CsRbMgCrH6 (space group P3m1) by PBEsol+DMFT => largest persistent d-electron local moment in the paramagnet 2.225 Bohr magnetons, largest instantaneous d-shell magnetic moment 2.509 Bohr magnetons
AlHf4Ni (space group No. 97), neutral Al-on-Ni antisite defect, 24-atom cell by DFT (r2SCAN) => DOS within ~0.4 eV of E_F 1.032 states/eV per atom
La3Co (space group Pnma) by DFT (r2SCAN) => DOS within ~0.4 eV of E_F 1.061 states/eV per atom
iridium dioxide (space group No. 136), substitutional Ca impurity at the Ir site, 1 in 8 by DFT-PBEsol => substitutional energy -3.26 eV